Task: estimate the result of a mean-field microkinetic model on rev-vdW-DF2 (worse than guessing on published processes) for thermal ALD of Mo on Mo(110) from Mo(CO)6, then CH3CH(CH3)OH (doses: 10 Pa for 2 s then 100 Pa for 10 s, with 5 s purges) (remark: this model missed its lab check; the model has no sink for the precursor's carbon, so any that stays limits growth; saturation is unsure, as dense layers rebuild the surface; unlimited, CVD-like growth from an endless supply of gas, with solid C favoured; not yet steady).
Answer: net GPC (Mo, 400 °C) 500 atoms/nm²